First-principles data

Sc5O4N2 in P-3m1
functional: r²SCAN
density: 4.20 g/cm³
cohesive energy: 6.72 eV/atom
states at Fermi level: 0.152 per eV per atom

Mg2RuCl6 in R-3
functional: r2SCAN+rVV10
density: 3.18 g/cm³
energy above competing phases: 41 meV/atom
cohesive energy: 3.69 eV/atom

Mg14Sb9 in R-3m, no. 166
functional: r2SCAN+rVV10
density: 3.34 g/cm³
energy above competing phases: 169 meV/atom
cohesive energy: 2.51 eV/atom

CsScTe2 in C2/c, no. 15
functional: r²SCAN
density: 3.88 g/cm³
cohesive energy: 3.70 eV/atom

Li2Pt6Ru3IrO12 in P312
functional: r²SCAN
density: 11.68 g/cm³
energy above competing phases: 52 meV/atom
cohesive energy: 5.00 eV/atom
states at Fermi level: 0.32 per eV per atom

Bi5Te4Se2Cl2 in R-3m, no. 166
functional: r2SCAN+rVV10
density: 7.02 g/cm³
energy above competing phases: 49 meV/atom
cohesive energy: 2.84 eV/atom
states at Fermi level: 0.25 per eV per atom

monoclinic cerium orthoniobate
functional: r²SCAN
density: 6.03 g/cm³
energy above competing phases: -74 meV/atom
cohesive energy: 7.01 eV/atom

FeB-type lanthanum monosilicide in Pnma, no. 62
functional: r²SCAN
density: 5.35 g/cm³
energy above competing phases: -28 meV/atom
cohesive energy: 5.10 eV/atom
states at Fermi level: 0.70 per eV per atom
expt.: density 5.43 g/cm³ (X-ray)

epsilon-LVOP
functional: r2SCAN+U
density: 3.31 g/cm³
energy above competing phases: 11 meV/atom

Gd2Hf2O7 in Fd-3m
functional: r²SCAN
density: 8.91 g/cm³
energy above competing phases: -2 meV/atom
cohesive energy: 7.51 eV/atom

NaSr7Ir4Ta4O24 in P1
functional: r²SCAN
density: 8.35 g/cm³
energy above competing phases: 14 meV/atom
cohesive energy: 6.16 eV/atom
states at Fermi level: 0.29 per eV per atom

Tl4Sr5O7 in P21/m
functional: r²SCAN
density: 7.08 g/cm³
energy above competing phases: 25 meV/atom
cohesive energy: 4.43 eV/atom